Simulation summary

transition-state theory on r²SCAN+rVV10 gives (diisopropylamino)silane adsorbed on a full inhibitor layer of aniline (bound by aniline → C6H6N* + ½ H2; 2.7 per nm²), less one molecule per cell, on W(110) (clean surface) (supercell area 1.48 nm², p_gas = 10 Pa) (remark: not checked against measurements; with estimated vibrations) a log10 θeq of the intact molecule at 250 °C, neglecting reactions of 0.0.

transition-state theory on r²SCAN+rVV10 gives bis(N,N'-diisopropylacetamidinato)cobalt adsorbed on bare Ru(0001) (1.57 nm² cell) (remark: the adsorbed molecule has a nearly broken bond) an Arrhenius parameter Ea of molecular desorption at 250 °C of 4.47 eV, a log₁₀ of the Arrhenius prefactor for desorption of the intact molecule, in s⁻¹, at 250 °C of 26.1, a common logarithm of k_des in s⁻¹ for the molecularly adsorbed species leaving intact at 150 °C of -27.1, a common logarithm of k_des in s⁻¹ for the molecularly adsorbed species leaving intact at 250 °C of -16.9, a common logarithm of k_des in s⁻¹ for the molecularly adsorbed species leaving intact at 350 °C of -10.0 and a common logarithm of k_des in s⁻¹ for the molecularly adsorbed species leaving intact at 450 °C of -5.1.

optB88-vdW//r²SCAN+rVV10 predicts that hydridodimethylaluminium adsorbed on a full inhibitor layer of (dimethylamino)trimethylsilane (bound by SiMe3(NMe2) + H* → SiC3H9* + C2H7N; 2.8 per nm²), less one molecule per cell, on OH-terminated amorphous SiO2 (4.1 OH nm⁻²) (1.45 nm² supercell) (remark: not checked against measurements; one patch of a glass that a learned potential made; the slab has a lower form) has a molecular adsorption energy (negative if bound) of -1.00 eV.

RPBE//r²SCAN+rVV10 gives the reaction C2H2N3* + H2 → triazole + H* at a full inhibitor layer of 1,2,4-triazole (bound by triazole → C2H2N3* + ½ H2; 5.6 per nm²) on bare TiN(100) surface (1.78 nm² supercell) (remark: r2SCAN+rVV10 missed its lab check on layers' densities and losses; a higher saddle may lie on the way; the top comes before the co-reactant splits) a reaction barrier from the adsorbed state of 1.40 eV and a transition-state energy relative to the separated reactants of 1.43 eV.